low-density non-crystalline InGaZnO4 (mass density 5.24 g/cm³), O atom (bonded to 2 In and 1 Zn; 3.39 Å from the defect) at interstitial H (charge +1; as a hydroxyl; nearest metals Zn at 2.6 Å, Zn at 2.6 Å, In at 2.8 Å, In at 2.9 Å and Ga at 3.2 Å) by DFT (r2SCAN) (remark: such values missed their lab check; a learned potential made the glass) => quadrupole coupling C_Q of ¹⁷O 5.24 MHz, field-gradient asymmetry η 0.65